Calculated properties

With r²SCAN, we obtain for Sc3MgFeCo (R3m) a largest atomic moment of 2.73 μB, a magnetisation of 0.17 T, a size of the spin polarisation at Fermi level of 39 % and a lead of parallel spins over the best other order of 7 meV per magnetic atom. Calculations on HfCuAg2 (P4/nmm) with r²SCAN (remark: the magnetic order is undecided) yield a largest atomic moment of 0.13 μB, a magnetisation of 0.02 T and a size of the spin polarisation at Fermi level of 3 %. Calculations on Fe2GeAs (P-6m2) with r²SCAN yield a largest atomic moment of 2.48 μB, a magnetisation of 0.00 T, a size of the spin polarisation at Fermi level of 0.00 % and a lead of parallel spins over the best other order of -99 meV per magnetic atom. With r2SCAN+rVV10, we obtain for Bi₂Te₅V (Pm) (remark: the magnetic order is undecided) a largest atomic moment of 2.58 μB, a magnetisation of 0.14 T and a lead of parallel spins over the best other order of 1 meV per magnetic atom. Calculations on Ge₃MgMn₄ (Pnma) with r²SCAN yield a largest atomic moment of 3.68 μB, a magnetisation of 0.00 T, a size of the spin polarisation at Fermi level of 0.00 % and a lead of parallel spins over the best other order of -6 meV per magnetic atom. With r2SCAN+rVV10, we obtain for FeIMnSe₂ (P-1) a largest atomic moment of 4.46 μB, a magnetisation of 0.00 T, a size of the spin polarisation at Fermi level of 0.00 % and a lead of parallel spins over the best other order of -127 meV per magnetic atom. With r²SCAN, we obtain for Cu₃HfO₅ (P2₁) a largest atomic moment of 0.61 μB, a magnetisation of 0.00 T and a lead of parallel spins over the best other order of -54 meV per magnetic atom. Calculations on Co₃S₄ (C2/m) with r2SCAN+rVV10 yield a largest atomic moment of 2.08 μB, a magnetisation of 0.00 T and a lead of parallel spins over the best other order of -107.4 meV per magnetic atom. Calculations on VMoS4F (P-1) with r2SCAN+rVV10 yield a largest atomic moment of 1.54 μB, a magnetisation of 0.00 T, a size of the spin polarisation at Fermi level of 0.00 % and a lead of parallel spins over the best other order of -6 meV per magnetic atom. With r²SCAN, we obtain for ZrCoNi4 (P63mc) a largest atomic moment of 1.84 μB, a magnetisation of 0.48 T, a size of the spin polarisation at Fermi level of 65 % and a lead of parallel spins over the best other order of 25 meV per magnetic atom. Calculations on La₂O₁₇Sb₂Sc₂Sr₅Ti₄V₂ (I4/mmm) with r²SCAN yield a largest atomic moment of 1.71 μB, a magnetisation of 0.02 T, a size of the spin polarisation at Fermi level of 17 % and a lead of parallel spins over the best other order of -136 meV per magnetic atom. With r²SCAN, we obtain for CrCuMgSnVZn (R-3m) a largest atomic moment of 2.42 μB, a magnetisation of 0.00 T and a size of the spin polarisation at Fermi level of 0.00 %. Calculations on BY₇ (Pmmn) with r²SCAN (remark: the magnetic order is undecided) yield a largest atomic moment of 0.41 μB, a magnetisation of 0.19 T, a size of the spin polarisation at Fermi level of 3 % and a lead of parallel spins over the best other order of 0.0 meV per magnetic atom. Calculations on Ir₃MnSn₂ (C2/m) with r²SCAN yield a largest atomic moment of 4.02 μB, a magnetisation of 0.00 T, a size of the spin polarisation at Fermi level of 0.00 % and a lead of parallel spins over the best other order of -27 meV per magnetic atom. Calculations on Co₂Se₅Y₂ (C2/m) with r2SCAN+rVV10 yield a largest atomic moment of 2.25 μB, a magnetisation of 0.00 T, a size of the spin polarisation at Fermi level of 0.00 % and a lead of parallel spins over the best other order of -127 meV per magnetic atom. With r²SCAN, we obtain for Al₃Mo₂Sr₃ (Cmcm) a largest atomic moment of 1.70 μB, a magnetisation of 0.00 T, a size of the spin polarisation at Fermi level of 0.00 % and a lead of parallel spins over the best other order of -33 meV per magnetic atom.